| formula | space group | case | theory | result |
|---|---|---|---|---|
| Al3Rh4Ti | P4/mmm, tetragonal | - | rev-vdW-DF2 | electronic density of states near the Fermi level (within about 0.4 eV) 0.559 states/eV per atom |
| Ir2WV | P4/mmm, tetragonal | neutral Ir-on-vanadium antisite defect (Ir(V)), 32-atom supercell, referenced to the pure elements | DFT-PBEsol | energy of formation 0.3 eV |
| 2H-VSe2 | - | two-dimensional crystal, 3-layer-thick film | r2SCAN+D3(BJ)-ATM | largest local spin magnetic moment μ_spin 1.109 μ_B; orbital magnetic moment of the most magnetic element -0.010 μ_B |
| SnTi2N | P6_3/mmc, hexagonal | (11-20) surface plane, t_film = 6.3 Å | DFT-HSE06 | theoretical electronic band gap 0.0 eV |